Calculated properties

formula & space group & system & theory & result \\
\hline
Pb2Ge2Se3Te3 & Cm & - & rVV10 & density 6.611 g/cm3; mean distance to the closest neighbouring atom 2.830 Å; lattice parameter a 19.62 Å; b lattice parameter 4.194 Å; unit-cell parameter c 7.416 Å; β angle of the conventional unit cell 103.9 deg \\
BaGa2ZrO6 & P4/mmm & - & PBEsol & density 6.864 g/cm3; mean distance to the closest neighbouring atom 2.053 Å; lattice parameter a 3.818 Å; unit-cell parameter c 7.702 Å; average nearest-neighbor distance at the 6-coordinate Ga site 1.930 Å \\
ordered CuS$_{0.875}$Se$_{0.125}$ & #156 & - & LDA & density 5.039 g/cm3; mean distance to the closest neighbouring atom 2.202 Å; lattice parameter a 3.587 Å; unit-cell parameter c 24.00 Å; average nearest-neighbor distance at the 4-coordinate Cu site 2.216 Å \\
CoAg & R-3m & spins alternating (10-11) planes & PBEsol & density 10.14 g/cm3; mean distance to the closest neighbouring atom 2.627 Å \\